Computed values

When Y2TeO6 (P321) is calculated with r2SCAN shifted to the HSE06 gap, the static index of refraction (electronic only) is 1.85, the ε_∞ is 3.44, the index of refraction n for 589 nm light is 1.88, the Δn (long-wavelength limit) is 0.010, the birefringence Δn at 589 nm is 0.011 and the V-number is 49.
When NH4K5Zn4Sn5S17 (I-4m2) is calculated with r2SCAN+rVV10 shifted to the HSE06 gap, the static index of refraction (electronic only) is 2.08, the ε_∞ is 4.32, the index of refraction n for 589 nm light is 2.18, the Δn (long-wavelength limit) is 0.004, the birefringence Δn at 589 nm is 0.011 and the E_onset (direct absorption, α = 1/μm) is 2.78 eV.
We ran r2SCAN+rVV10 shifted to the HSE06 gap on C6H8AgIN2 (P-1) and found that its static index of refraction (electronic only) is 1.87, its ε_∞ is 3.50, its index of refraction n for 589 nm light is 1.93, its Δn (long-wavelength limit) is 0.179, its birefringence Δn at 589 nm is 0.196 and its V-number is 20.
When Na3LaY2Se6 (C2/m) is calculated with r2SCAN+rVV10 shifted to the HSE06 gap, the static index of refraction (electronic only) is 2.35, the ε_∞ is 5.51, the index of refraction n for 589 nm light is 2.50, the Δn (long-wavelength limit) is 0.121, the birefringence Δn at 589 nm is 0.159 and the V-number is 11.